Relaxed structures from a DFT study of these cases:
- MoO2Cl2 adsorbed on a full inhibitor layer of aniline (bound by aniline → C6H6N* + ½ H2; 3.7 per nm²) on bare Cu(110)
- the reaction [C6H6N]* + MoO2Cl2 → Cl* + [C6H6N]MoO2Cl at a full inhibitor layer of aniline (bound by aniline → C6H6N* + ½ H2; 3.7 per nm²) on bare Cu(110)
- the reaction MoO2Cl2 → MoO2Cl* + Cl* at a full inhibitor layer of aniline (bound by aniline → C6H6N* + ½ H2; 3.7 per nm²) on bare Cu(110)
- MoO2Cl2 adsorbed on a full inhibitor layer of aniline (bound by aniline → C6H6N* + ½ H2; 3.7 per nm²), less one molecule per cell, on bare Cu(110)
- the reaction MoO2Cl2 → MoO2Cl* + Cl* at a full inhibitor layer of aniline (bound by aniline → C6H6N* + ½ H2; 3.7 per nm²), less one molecule per cell, on bare Cu(110)

They can include metastable forms and reference structures, such as a clean host or a free molecule. Learned potentials proposed many of the starting structures, and made any amorphous part.

A slab (C18Cl2Cu72H18MoN3O2), relaxed in r2SCAN+rVV10 with the first 24 atoms held:
116
Lattice="10.07 0 0 0 10.6809 0 0 0 25" pbc="T T F"
Cu 1.259 1.78 6
Cu 3.776 1.78 6
Cu 6.294 1.78 6
Cu 8.811 1.78 6
Cu 1.259 5.34 6
Cu 3.776 5.34 6
Cu 6.294 5.34 6
Cu 8.811 5.34 6
Cu 1.259 8.901 6
Cu 3.776 8.901 6
Cu 6.294 8.901 6
Cu 8.811 8.901 6
Cu 0 0 7.259
Cu 2.518 0 7.259
Cu 5.035 0 7.259
Cu 7.552 0 7.259
Cu 0 3.56 7.259
Cu 2.518 3.56 7.259
Cu 5.035 3.56 7.259
Cu 7.552 3.56 7.259
Cu 0 7.121 7.259
Cu 2.518 7.121 7.259
Cu 5.035 7.121 7.259
Cu 7.552 7.121 7.259
Cu 1.258 1.796 8.479
Cu 3.779 1.788 8.477
Cu 6.293 1.79 8.492
Cu 8.808 1.792 8.476
Cu 1.252 5.347 8.491
Cu 3.781 5.342 8.484
Cu 6.297 5.341 8.485
Cu 8.812 5.347 8.499
Cu 1.258 8.879 8.498
Cu 3.772 8.884 8.473
Cu 6.299 8.89 8.483
Cu 8.811 8.886 8.478
Cu 2.51 10.675 9.742
Cu 5.03 10.675 9.734
Cu 10.068 10.668 9.72
Cu 7.552 0.001 9.764
Cu 0 3.598 9.802
Cu 2.521 3.583 9.758
Cu 5.043 3.571 9.782
Cu 7.55 3.579 9.772
Cu 2.519 7.093 9.79
Cu 5.041 7.106 9.768
Cu 7.555 7.099 9.798
Cu 10.063 7.115 9.812
Cu 1.253 1.786 10.949
Cu 3.765 1.786 10.961
Cu 6.286 1.773 11.002
Cu 8.847 1.804 10.951
Cu 3.787 5.306 11.02
Cu 1.255 5.372 11.048
Cu 1.263 8.866 11.036
Cu 3.751 8.913 10.95
Cu 6.3 8.894 10.981
Cu 8.8 8.911 10.984
Cu 6.292 5.338 11.053
Cu 8.826 5.339 11.068
Cu 0.011 0.003 12.11
Cu 5.007 10.627 12.141
Cu 2.466 0.033 12.169
Cu 7.582 0.129 12.22
Cu 7.589 3.535 12.191
Cu 2.515 3.555 12.198
Cu 5.012 7.128 12.213
Cu 0.036 3.474 12.345
Cu 5.036 3.528 12.253
Cu 0.003 7.132 12.307
Cu 2.548 7.108 12.29
Cu 7.524 7.157 12.257
H 3.034 1.282 13.713
N 3.822 7.531 13.747
N 1.47 3.435 13.819
H 3.878 8.535 13.9
O 5.191 2.64 13.963
H 3.711 4.91 14.125
O 5.077 10.508 14.071
N 8.013 0.004 14.174
Mo 6.143 1.209 14.309
Cl 8.112 3.134 14.315
H 1.306 4.307 14.314
C 7.387 8.314 14.343
H 8.798 0.608 14.415
C 9.155 6.622 14.417
C 7.778 6.968 14.392
H 6.339 8.576 14.395
C 8.357 9.349 14.353
C 2.291 1.236 14.515
H 9.428 5.581 14.534
H 7.032 6.193 14.549
C 0.043 7.648 14.513
C 9.711 8.988 14.482
H 0.388 9.77 14.581
C 1.499 2.381 14.735
H 1.085 7.409 14.71
C 3.982 5.462 15.02
C 4.061 6.858 14.955
H 3.003 10.049 15.279
C 2.342 0.207 15.454
C 0.778 2.444 15.94
H 0.18 3.323 16.148
C 4.417 7.561 16.117
H 4.508 8.643 16.086
H 4.206 3.703 16.214
C 4.259 4.786 16.199
C 1.591 0.271 16.618
Cl 6.446 1.198 16.599
C 0.815 1.404 16.855
C 4.612 5.49 17.347
C 4.688 6.878 17.295
H 1.63 10.146 17.34
H 0.236 1.484 17.767
H 4.969 7.44 18.178
H 4.831 4.961 18.266

A slab (C18Cl2Cu72H18MoN3O2), relaxed in r2SCAN+rVV10 with the first 24 atoms held:
116
Lattice="10.07 0 0 0 10.6809 0 0 0 25" pbc="T T F"
Cu 1.259 1.78 6
Cu 3.776 1.78 6
Cu 6.294 1.78 6
Cu 8.811 1.78 6
Cu 1.259 5.34 6
Cu 3.776 5.34 6
Cu 6.294 5.34 6
Cu 8.811 5.34 6
Cu 1.259 8.901 6
Cu 3.776 8.901 6
Cu 6.294 8.901 6
Cu 8.811 8.901 6
Cu 0 0 7.259
Cu 2.518 0 7.259
Cu 5.035 0 7.259
Cu 7.552 0 7.259
Cu 0 3.56 7.259
Cu 2.518 3.56 7.259
Cu 5.035 3.56 7.259
Cu 7.552 3.56 7.259
Cu 0 7.121 7.259
Cu 2.518 7.121 7.259
Cu 5.035 7.121 7.259
Cu 7.552 7.121 7.259
Cu 1.258 1.796 8.479
Cu 3.78 1.788 8.476
Cu 6.293 1.79 8.492
Cu 8.808 1.792 8.476
Cu 1.252 5.347 8.49
Cu 3.781 5.342 8.484
Cu 6.297 5.341 8.485
Cu 8.812 5.347 8.499
Cu 1.258 8.879 8.498
Cu 3.772 8.884 8.472
Cu 6.299 8.891 8.483
Cu 8.811 8.886 8.478
Cu -0.001 10.669 9.721
Cu 2.511 10.676 9.738
Cu 5.031 10.676 9.735
Cu 7.553 0.002 9.764
Cu 0 3.597 9.802
Cu 2.522 3.583 9.756
Cu 5.044 3.571 9.782
Cu 7.551 3.578 9.772
Cu 2.519 7.093 9.788
Cu 5.043 7.106 9.768
Cu 7.555 7.1 9.797
Cu 10.062 7.115 9.812
Cu 3.752 8.912 10.948
Cu 1.254 1.787 10.951
Cu 3.766 1.787 10.96
Cu 6.286 1.772 11.004
Cu 8.848 1.804 10.952
Cu 3.789 5.307 11.018
Cu 1.256 5.372 11.044
Cu 1.262 8.864 11.035
Cu 6.3 8.896 10.98
Cu 8.801 8.912 10.983
Cu 6.293 5.34 11.053
Cu 8.826 5.339 11.066
Cu 0.012 0.002 12.111
Cu 5.005 10.627 12.142
Cu 2.468 0.03 12.159
Cu 7.581 0.129 12.222
Cu 7.591 3.535 12.19
Cu 2.518 3.556 12.195
Cu 5.012 7.132 12.213
Cu 0.038 3.478 12.345
Cu 5.037 3.529 12.253
Cu 0.004 7.128 12.309
Cu 2.548 7.107 12.288
Cu 7.524 7.161 12.255
H 3.008 1.291 13.719
N 3.819 7.535 13.745
N 1.473 3.464 13.816
H 3.871 8.54 13.896
O 5.198 2.641 13.96
H 3.728 4.914 14.131
O 5.065 10.509 14.073
N 8.012 10.68 14.176
Mo 6.141 1.204 14.304
Cl 8.12 3.125 14.309
H 1.319 4.345 14.298
C 7.394 8.307 14.338
H 8.794 0.606 14.419
C 9.168 6.622 14.411
C 7.79 6.963 14.385
H 6.345 8.568 14.391
C 8.362 9.346 14.354
C 2.281 1.269 14.536
H 9.444 5.581 14.53
H 7.046 6.185 14.542
C 0.052 7.651 14.516
C 9.716 8.99 14.489
H 0.39 9.774 14.597
C 1.503 2.425 14.748
H 1.094 7.414 14.715
C 3.999 5.47 15.024
C 4.067 6.867 14.954
H 2.975 10.081 15.311
C 2.328 0.25 15.484
C 0.793 2.511 15.957
C 4.421 7.576 16.113
H 4.503 8.659 16.077
H 0.206 3.399 16.159
H 4.238 3.717 16.223
C 4.284 4.8 16.204
Cl 6.452 1.195 16.591
C 1.588 0.337 16.654
C 0.829 1.483 16.886
C 4.636 5.511 17.348
C 4.701 6.899 17.292
H 1.624 10.22 17.386
H 0.259 1.58 17.802
H 4.981 7.467 18.172
H 4.862 4.987 18.268

A slab (C18Cl2Cu72H18MoN3O2, net moment 0.8 μB), relaxed in r2SCAN+rVV10 with the first 24 atoms held:
116
Lattice="10.07 0 0 0 10.6809 0 0 0 25" pbc="T T F"
Cu 1.259 1.78 6
Cu 3.776 1.78 6
Cu 6.294 1.78 6
Cu 8.811 1.78 6
Cu 1.259 5.34 6
Cu 3.776 5.34 6
Cu 6.294 5.34 6
Cu 8.811 5.34 6
Cu 1.259 8.901 6
Cu 3.776 8.901 6
Cu 6.294 8.901 6
Cu 8.811 8.901 6
Cu 0 0 7.259
Cu 2.518 0 7.259
Cu 5.035 0 7.259
Cu 7.552 0 7.259
Cu 0 3.56 7.259
Cu 2.518 3.56 7.259
Cu 5.035 3.56 7.259
Cu 7.552 3.56 7.259
Cu 0 7.121 7.259
Cu 2.518 7.121 7.259
Cu 5.035 7.121 7.259
Cu 7.552 7.121 7.259
Cu 1.258 1.795 8.478
Cu 3.779 1.788 8.474
Cu 6.293 1.791 8.487
Cu 8.808 1.792 8.477
Cu 1.253 5.344 8.491
Cu 3.779 5.342 8.483
Cu 6.297 5.34 8.484
Cu 8.812 5.346 8.497
Cu 1.259 8.881 8.495
Cu 3.774 8.886 8.473
Cu 6.298 8.891 8.481
Cu 8.81 8.887 8.476
Cu 2.512 10.676 9.742
Cu 5.034 10.677 9.737
Cu 10.069 10.669 9.721
Cu 7.549 0.002 9.762
Cu -0.001 3.594 9.8
Cu 2.521 3.581 9.759
Cu 5.043 3.573 9.781
Cu 7.552 3.578 9.776
Cu 2.519 7.095 9.787
Cu 5.04 7.105 9.767
Cu 7.554 7.098 9.793
Cu 10.064 7.114 9.806
Cu 1.253 1.783 10.949
Cu 3.752 8.914 10.949
Cu 3.767 1.787 10.96
Cu 6.289 1.776 10.998
Cu 8.842 1.8 10.959
Cu 3.784 5.308 11.018
Cu 1.257 5.375 11.044
Cu 1.264 8.868 11.031
Cu 6.296 8.89 10.976
Cu 8.803 8.905 10.974
Cu 6.291 5.34 11.052
Cu 8.826 5.34 11.063
Cu 5.01 10.63 12.142
Cu 0.013 10.678 12.111
Cu 2.469 0.033 12.171
Cu 7.582 0.095 12.201
Cu 5.033 3.529 12.247
Cu 7.592 3.542 12.199
Cu 2.513 3.555 12.201
Cu 5.011 7.126 12.213
Cu 0.037 3.481 12.327
Cu 2.547 7.115 12.287
Cu 10.069 7.133 12.302
Cu 7.523 7.16 12.252
H 3.021 1.288 13.71
N 3.82 7.54 13.742
N 1.444 3.432 13.812
H 3.89 8.544 13.893
O 5.145 2.655 13.964
H 3.684 4.921 14.126
O 5.06 10.493 14.056
N 7.959 0.042 14.175
Mo 6.099 1.233 14.341
Cl 8.048 3.148 14.342
H 1.282 4.303 14.309
C 7.366 8.342 14.35
H 8.745 0.654 14.393
C 9.159 6.675 14.408
C 7.777 7.003 14.39
H 6.315 8.593 14.4
C 8.322 9.39 14.356
C 2.277 1.238 14.511
H 9.446 5.637 14.529
H 7.042 6.216 14.549
C 0.032 7.714 14.506
C 9.681 9.048 14.477
H 0.347 9.84 14.58
C 1.476 2.377 14.727
H 1.078 7.49 14.7
C 3.95 5.472 15.022
C 4.043 6.867 14.954
H 3.011 10.063 15.28
C 2.339 0.213 15.453
C 0.753 2.436 15.931
H 0.146 3.311 16.135
C 4.396 7.57 16.117
H 4.5 8.651 16.082
H 4.142 3.715 16.223
C 4.206 4.797 16.206
C 1.589 0.275 16.617
Cl 6.301 1.179 16.636
C 0.802 1.401 16.851
C 4.647 6.888 17.3
H 1.638 10.154 17.344
C 4.555 5.501 17.355
H 0.223 1.479 17.763
H 4.926 7.45 18.184
H 4.758 4.973 18.278
